Calculated properties

Task: estimate the DFT-r2SCAN result for Li substituting for Sc in rock-salt ScS (space group Fm-3m) (25% Li).
Answer: density of states within about 0.4 eV of the Fermi level 0.273 states/eV per atom

Q: What does MACE-MPA-0 (machine-learned potential) give for the point defect V_Au^0 (next to 10 Au and 2 Pt) in orthorhombic Au3Pt (space group Pmmm) (32-atom cell, Pt-rich)?
A: The formation energy is 0.80 eV.

Task: estimate the DFT-r2SCAN result for orthorhombic NbRb3Se2Te2 (space group Fmm2).
Answer: formation energy -1.17 eV per atom

Task: estimate the vdW-DF2 result for monoclinic LaCa3Sr2Te6 (space group C2/m).
Answer: density of states within about 0.4 eV of the Fermi level 0.463 states/eV per atom

Task: estimate the PET-OMat-S+D3(BJ) (machine-learned potential) result for the point defect P_Te (next to 1 Cd and 3 Zn) in monoclinic ZnCdSeTe (space group Pm) (1 in 8).
Answer: substitution energy 0.83 eV

Q: What does HSE06+D3 give for Li2SeI6 (space group R-3)?
A: The calculated band gap is 2.50 eV.

Task: estimate the PET-OMat-S (machine-learned potential) result for the point defect V_Ti^0 (next to 8 Ru) in monoclinic Al3Ru8Ti5 (space group P2/m) (32-atom cell, from the pure elements).
Answer: formation energy 4.75 eV

Q: What does SCAN give for the point defect Se_Sn in cubic tin telluride (1 in 16) (remark: doubtful: it includes the strain energy of another functional's geometry)?
A: The substitution energy is 1.38 eV.

Task: estimate the r2SCAN+rVV10 result for the point defect V_Mn^0 in tetragonal ZnMnZr2 (space group P4/mmm) (32-atom cell, from the pure elements).
Answer: formation energy 0.77 eV

Q: What does DFT-PBEsol give for a (010)-oriented orthorhombic ordered Ge0.5Si0.5O2 surface (space group Cmmm) (12.3 Å film)?
A: The ionization potential is 7.82 eV.

Q: What does DFT-HSE06 give for a (010)-oriented orthorhombic Nb3Ag2Se6Te surface (space group Amm2) (15.2 Å film)?
A: The density of states within about 0.2 eV of the Fermi level is 0.179 states/eV per atom.

Task: estimate the DFT-r2SCAN result for hexagonal Fe6SiGe2 (space group P-62m).
Answer: volume 12.2 Å³ per atom